DFT results

When a neutral Ga vacancy in Sc6NiGa2 (space group P-62m) (27-atom cell, from the pure elements) is calculated with PBEsol, the formation energy is 2.57 eV.

When Hg_i (q = 0) in mercury rhodium fluoride HgRhF6 (space group R-3, rhombohedral) (supercell size: 32 atoms, reference: pure elements) is calculated with r2SCAN+rVV10, the formation energy is -1.05 eV.